Simulation summary

Compound	Symmetry	Method	Result
ordered PbHgS0.5Se1.5	R3m	SG4	energy of formation -0.2 eV/atom
KAgCrO3	Cmcm	PBE+U	net moment 0.0 μB/atom
GaCu6Sb	Pmm2	AM05	energy of formation 0.0 eV/atom
FeMnCo2Pt8	P-31m	PBEsol	energy of formation -0.1 eV/atom